Computed values

Si(100)-(2×1) with H-Si-Si-H dimers versus OH-terminated amorphous SiO2 (4.1 groups/nm²), initial uptake of tricarbonyl(trimethylenemethane)ruthenium after the inhibitor (dimethylamino)trimethylsilane (100 Pa; a full layer wherever it stays), gas-phase precursor at a pressure of 10 Pa / transition-state theory on rev-vdW-DF2//r2SCAN+rVV10 (no better than guessing on published processes) (remark: this method missed its lab check on sticking probabilities; first steps on ideal surfaces, not a film's selectivity; one patch of a glass that a learned potential made; the limits are for a further step that takes 1 s or no time; the reference surface relaxed to a lower form; the slab has a lower form; this approach missed its lab check on selectivity; uptake on H-terminated Si is rough; uptake on SiO2 is rough) / lower bound on log10 of the ratio of the uptake rate on H-terminated Si to that on SiO2 at 150 °C 19.0 / lower bound on log10 of the ratio of the uptake rate on H-terminated Si to that on SiO2 at 250 °C 15.8 / log10 uptake rate ratio (H-terminated Si/SiO2, 150 °C, upper bound) 24.3 / log10 uptake rate ratio (H-terminated Si/SiO2, 250 °C, upper bound) 21.4
gaseous RuBr3⁻, anion of: ruthenium tribromide / ωB97M-V//ωB97X-D3(BJ) / GS spin multiplicity 5
clean (0001) surface of ruthenium, reaction [C4H9S]* + Ru(PhEt)(Et-chd) → [C4H9S]Ru(PhEt)* + Et-chd (Ru(PhEt)(Et-chd) = (1-ethyl-1,4-cyclohexadiene)(ethylbenzene)ruthenium) at a full inhibitor layer of butanethiol (bound by BuSH → C4H9S* + ½ H2; 5.7 per nm²), less one molecule per cell,, in-plane cell area 1.57 nm², pressure of the gas 10 Pa / transition-state theory on optB88-vdW//r2SCAN+rVV10 (remark: not checked against measurements; a structure isn't fully relaxed; from a constrained structure, not a true saddle; its electronic state is in doubt; with estimated vibrations) / log10[k(250 °C)/s⁻¹] for the adsorbed precursor state reacting -34.2
monoclinic (P21/c) Hf0.5Zr0.5O2 with Y on 12.5% of the cation sites and Ta on 12.5% of the cation sites, stress-free, one quasi-random Hf12Zr12Y4Ta4O64 cell / r2SCAN+rVV10 / average Bader charge of Y 2.23 e / average Bader charge of Hf 2.72 e / average Bader charge of Zr 2.68 e / average Bader charge of Ta 3.03 e / average Bader charge of O -1.34 e
aqueous complex formation ([Ni(H2O)6]^2+ + C2H2O2S^2- = [Ni(C2H2O2S)(H2O)4] + 2 H2O), ligand, in any protonation state: thioglycolate / PBE0-D3(BJ)/SMD//B3LYP-D4 with no outer waters (remark: the same calculation in ωB97M-V/SMD missed its lab check; the method's mean absolute error on like measurements is 8.8 log units) / log10 of the association constant at 25 °C 24.4
non-crystalline In–Ga–Zn oxide with [In]:[Ga]:[Zn] = 5:1:3, In atom (bonded to 6 O at 2.12 to 2.34 Å), no defects, quench #1 / HSE06 on r2SCAN geometries (remark: such values missed their lab check, which had only other elements; a learned potential made the glass) / QCC C_Q for In-115 -113 MHz
SiH3SiH2(ads) on Si-terminated TiSi2(111), C54 phase / r2SCAN+rVV10//rev-vdW-DF2 (remark: the same calculation in rev-vdW-DF2 missed its lab check) / formation energy relative to SiH4(g) and H2(g) -0.53 eV
non-crystalline In–Ga–Zn oxide with [In]:[Ga]:[Zn] = 2:1:1, O atom (bonded to 1 In and 2 Ga; to 2 In and 2 Ga without the defect; 2.95 Å from the defect) at interstitial H (charge -1; as a hydroxyl; nearest metals In at 2.5 Å, Zn at 2.6 Å, Ga at 2.6 Å, In at 2.6 Å and In at 3.0 Å) / HSE06 on r2SCAN geometries (remark: such values missed their lab check; a learned potential made the glass; it may ionize in a larger cell; metals trap two of the electrons, and in HSE06 such forms are almost never as stable as charge +1; includes a lasting rearrangement of the glass) / ¹⁷O quadrupolar coupling constant C_Q 3.17 MHz
one Pd adatom on free-standing monolayer 1H-MoS2 with a 21.8° pentagon-heptagon tilt boundary containing Mo-Mo bonds, adsorption site, 120-atom periodic sheet / r2SCAN+rVV10 (remark: the cell has a second, opposite boundary) / HOMO energy relative to the vacuum level on the atom's side -5.41 eV / lowest unoccupied level relative to vacuum on the atom side -5.25 eV
polar orthorhombic (Pca21) Hf0.5Zr0.5O2 with Ga on 6.25% of the cation sites, Sc on 6.25% of the cation sites and compensating vacancies on 3.12% of the O sites, stress-free, one quasi-random Hf14Zr14Ga2Sc2O62 cell / HSE06 (remark: not checked against measurements; the polar phase is strongly distorted; a more distorted form of the stress-free polar phase is lower) / calculated E_gap (counting any defect levels) 5.40 eV
cubic zinc-blende AlN with 41.7% of the cations substituted by Sc, σ = 0, single SQS configuration, Al28Sc20N48 / HSE06 on r2SCAN+rVV10 geometries (remark: not checked against measurements) / E_VBM − E_VBM(wurtzite), aligned at the anions -0.16 eV / shift of the conduction band minimum from its wurtzite-phase value, referenced to the anions -0.80 eV
amorphous carbon hydrogenated to 36 at.% H (model composition C96H54), reaction C=C + HF → C(F)-CH of one molecule with one C=C bond, at one 1.37 Å bond picked for a low product, with the attacked C bonded to 1 H and 2 C, and the double bond's other C to 3 C at angles of 108° and 127° to the bond / r2SCAN+rVV10 (remark: not checked against measurements; the glass is a bond-switching model) / energy of the molecular precursor state relative to the gas-phase molecule plus the empty glass -0.42 eV